{"formula": "cadmium-doped CuGaS2 with a dopant concentration of 10^18.5 cm⁻³, grown at 500 °C with anion and copper shares of 1 and 1 respectively", "xc": "VASP (PBEsol)", "log10 of the holes per cm³": 20.42, "log10 of the compensating charge per cm³": 16.69, "supersaturation [eV]": -0.180}
{"formula": "zinc-doped GaSe (10^16 cm⁻³) codoped with oxygen (10^16 cm⁻³) and grown at T = 575 °C with anion share 1", "xc": "VASP (PBEsol with hybrid band edges)", "log10 of the holes per cm³": 15.23, "acceptor level [eV]": 0.239, "log10 of the compensating charge per cm³": 14.95, "supersaturation [eV]": -0.176}
{"formula": "magnesium-doped GaAs containing 40 mol% GaP, with a dopant concentration of 10^18.27 cm⁻³, after growth in 10^−1 bar of hydrogen at 1000 °C and anion share 0.65 followed by annealing at 475 °C", "xc": "Our DFT code (r2SCAN)", "log10 of the holes per cm³": 18.20, "log10 of the compensating charge per cm³": 14.21, "supersaturation [eV]": -0.595}
{"formula": "silicon with gallium and phosphorus concentrations of 10^19.9 and 10^16 cm⁻³ respectively, grown at 1100 °C under a hydrogen partial pressure of 10^−4 bar and post-annealed at 600 °C", "xc": "VASP (PBEsol with hybrid band edges)", "log10 of the holes per cm³": 19.90, "acceptor level [eV]": 0.0431, "supersaturation [eV]": 0.0107}
{"formula": "SnS containing 10^19.6 K atoms/cm³, grown at 550 °C and anion richness 1 (0 = anion-poor, 1 = anion-rich)", "xc": "VASP (PBEsol)", "log10 of the holes per cm³": 19.92, "log10 of the compensating charge per cm³": 13.57, "supersaturation [eV]": -0.0874}
{"formula": "CuI containing 10^16.5 S atoms/cm³, grown at 350 °C and anion richness 0.81 (0 = anion-poor, 1 = anion-rich)", "xc": "VASP (PBEsol with hybrid band edges)", "log10 of the holes per cm³": 19.22, "log10 of the compensating charge per cm³": 18.07, "log10 of the solubility per cm³": 18.57, "supersaturation [eV]": -0.131}
{"formula": "AlSb containing 10^18.7 Zn atoms/cm³, grown at 700 °C and anion richness 0.9 (0 = anion-poor, 1 = anion-rich)", "xc": "HSE (33% exact exchange) defect energies in mass action", "log10 of the holes per cm³": 18.70, "supersaturation [eV]": -0.533}
{"formula": "10^19.1 cm⁻³ Ga-doped germanium grown at a temperature of 900 °C", "xc": "VASP (PBEsol with hybrid band edges)", "log10 of the holes per cm³": 19.10, "supersaturation [eV]": -0.878}
{"formula": "4H-SiC, doped with 10^20.4 cm⁻³ Al, grown at 2200 °C with anion share 0.9 and 10^−1 bar of hydrogen", "xc": "VASP (PBEsol)", "remark": "hydrogen from H2 or its compound with the anion, whichever gives it the lower chemical potential", "log10 of the holes per cm³": 20.40, "acceptor level [eV]": 0.160, "supersaturation [eV]": -0.285}
{"formula": "(Be, Te)-codoped GaAs (10^19.85 and 10^18.8 cm⁻³, respectively) grown at 1000 °C with anion share 0.65 under a hydrogen partial pressure of 10^−1 bar and post-annealed at 475 °C", "xc": "HSE (33% exact exchange) defect energies in mass action", "log10 of the holes per cm³": 19.81, "log10 of the compensating charge per cm³": 18.48, "supersaturation [eV]": -0.189}
{"formula": "CuI, doped with 10^17.9 cm⁻³ Li, grown at 100 °C with anion share 0.8", "xc": "HSE (33% exact exchange) defect energies in mass action", "log10 of the holes per cm³": 19.86}
{"formula": "ZnTe with 3% CdTe, doped with 10^20 cm⁻³ As, grown at 1000 °C with anion share 0.25", "xc": "HSE (33% exchange) defect energies with mass action", "log10 of the holes per cm³": 19.91, "log10 of the compensating charge per cm³": 19.07, "supersaturation [eV]": 0.116}